compound & case & theory & energy relative to the unstrained structure [meV atom⁻¹] & σ$_{uniaxial}$ (tensile > 0) [GPa] \\
\hline
rhombohedral perovskite AlLaO$_3$ & uniaxially strained by +0.8% along [1-100] & LDA & 0.421 & 2.195 \\